Computed values

Q: What does r2SCAN+D3(BJ) give for AgAuAsPO4 (Pm)?
A: The density is 6.499 g/cm³, the mean distance to the nearest neighbour is 1.764 Å, the lattice constant a is 5.371 Å, the lattice constant b is 2.819 Å, the lattice constant c is 16.11 Å and the β of the conventional cell is 95.99 °.

Task: estimate the MACE-MPA-0+D3(BJ) (machine-learned potential) result for aluminum orthoniobate (AlNbO4) (No. 13).
Answer: bulk modulus 190 GPa

Task: estimate the GGA-PBEsol result for a Cu8Ag(0001) slab (No. 148) (18.8 Å film).
Answer: work function 4.9 eV

Q: What does HSE give for a Sn4Au5(0 0 1) slab (No. 87) (8.1 Å film) (remark: doubtful)?
A: The density of states within about 0.2 eV of the Fermi level is 0.352 states/eV per atom.

Task: estimate the r²SCAN result for Bi3SbSi6S18 (No. 143).
Answer: formation energy -0.5 eV per atom

Q: What does HSE give for MnMg2Cl6 (No. 12) (remark: doubtful)?
A: The mean electron effective mass is 1.52 electron masses.

Q: What does r²SCAN give for a neutral vacancy on the zinc sublattice (next to 6 Hf, 1 In and 4 Zn) in InZn3Hf2 (No. 69) (36-atom cell)?
A: The mean outward shift of the defect site's first shell of neighbours is 0.013 Å and the largest shift of a host atom is 0.206 Å.

Q: What does r²SCAN give for an Ir5WV4(1 1 0) slab (No. 123) (5.8 Å film)?
A: The work function is 4.9 eV.

Q: What does HSE give for a two-dimensional crystal of GdSI?
A: The ionization potential is 7.2 eV.

Task: estimate the PET-OMAD-S (machine-learned potential) result for GaZnNb (No. 129).
Answer: volume 15 Å³ per atom

Task: estimate the HSE result for an InCdAsS(11-20) slab (No. 160) (10.6 Å film).
Answer: electron affinity 4.0 eV

Task: estimate the r²SCAN result for a Co5MoTi6(0 1 0) slab (No. 65) (12.5 Å film).
Answer: work function 4.4 eV

Q: What does GGA-PBEsol give for HfLi4Hg (C2/m)?
A: The volume is 18 Å³ per atom.

Task: estimate the r2SCAN+D3(BJ)-ATM result for a neutral titanium-on-tungsten antisite defect in WTiK2N4 (No. 82) (40-atom cell, from the pure elements).
Answer: formation energy 2.0 eV

Task: estimate the MS0 result for MgCa2AsSb (No. 36).
Answer: hole mass (harmonic mean over directions) 0.760 m_e

Task: estimate the MACE-MPA-0 (machine-learned potential) result for an AlMoTi2(1 1 0) slab (No. 123) (6.8 Å film).
Answer: surface energy 2.0 J/m²

Q: What does r2SCAN+D3(BJ) give for PtNb2S6 (C2/m)?
A: The volume is 19 Å³ per atom.

Task: estimate the GGA-PBEsol result for tellurium on the bromine site in CuLi4NBr2 (No. 71) (1 in 10).
Answer: substitution energy 1.6 eV

Q: What does GGA-PBEsol give for a neutral vacancy on the copper sublattice (site 4 of 4) in Sn3Cu8Sc (No. 156) (36-atom cell, from the pure elements)?
A: The formation energy is 0.8 eV.

Q: What does r²SCAN give for the (1 0 0) face of hafnium dioxide (HfO2) (No. 12) (5.2 Å film)?
A: The calculated smallest direct gap is 4.667 eV.
As measured, bulk HfO2 (phase not stated) has a smallest direct gap of 5.9 eV.

Q: What does HSE give for a neutral vacancy on the sulfur sublattice (site 1 of 3) in HgCd4S3Te2 (No. 8) (30-atom cell)?
A: The calculated widest gap near the Fermi level is 1.543 eV and the calculated gap between filled and empty levels is 1.543 eV.

Q: What does HSEsol give for an Al2BP2As(1 0 0) slab (No. 119) (3.6 Å film)?
A: The calculated band gap is 2.4 eV.

Q: What does GGA-PBEsol give for a Sn4Ru(1 1 0) slab (No. 68) (11.0 Å film)?
A: The density of states within about 0.2 eV of the Fermi level is 0.560 states/eV per atom.

Q: What does BEEF-vdW give for Ir substituting for Os in CsRb2OsO4 (I-4m2) (1 in 4)?
A: The density of states within about 0.4 eV of the Fermi level is 0.379 states/eV per atom, the spin polarisation near the Fermi level is 70.85 %, the net spin moment of the cell is 5.001 μB and the largest spin moment on one atom is 1.214 μB.

Task: estimate the HSE result for the (0 1 0) face of bowieite (dirhodium trisulfide) (8.9 Å film).
Answer: ionization potential 6.1 eV

Q: What does LDA give for Sb12P2Se14Te7 (P1) (close pair) (remark: doubtful: it includes the strain energy of another functional's geometry)?
A: The interaction energy of the pair (negative for attraction) is -0.002 eV.

Task: estimate the r²SCAN result for a ZrY2As3(1 1 0) slab (No. 139) (5.6 Å film).
Answer: mean distance to the nearest neighbour 2.764 Å, distance between the film's outermost nuclei 3.112 Å and shortest distance between two atoms 2.666 Å

Q: What does SevenNet-l3i5 (machine-learned potential) give for TiZr3O8 (No. 8)?
A: The energy of mixing from TiO2 and ZrO2 in the C2/m structure is 8.569 meV/atom.

Q: What does r2SCAN+SOC give for Mo substituting for Ir (12-fold site) in Ir3Si (I4/mcm) (1 in 24)?
A: The density of states within about 0.4 eV of the Fermi level is 0.584 states/eV per atom.

Q: What does r2SCAN+D3(BJ)-ATM give for a neutral Se vacancy (6-fold site) in Ca6YSe8 (Fm-3m) (30-atom cell, from the pure elements)?
A: The formation energy is 1.9 eV.

Q: What does r²SCAN give for a Nb2Ti5(0 0 1) slab (No. 15) (10.7 Å film) (remark: doubtful: the cells may differ in a second way, such as a distortion that only some of them made, so their differences needn't come from the stated change)?
A: The work function is 3.6 eV.

Q: What does AM05 give for the (100) surface of FeCo4Ni8 (C2/m) (7.8 Å film)?
A: The density of states within about 0.2 eV of the Fermi level is 1.364 states/eV per atom, the spin polarisation near the Fermi level is -73.25 % and the largest spin moment on one atom is 2.627 μB.